Calculated properties

YAlN2 (yttrium aluminum nitride) in C2; PBEsol; avg. NN distance at the Y site (3 neighbors) 2.220 Å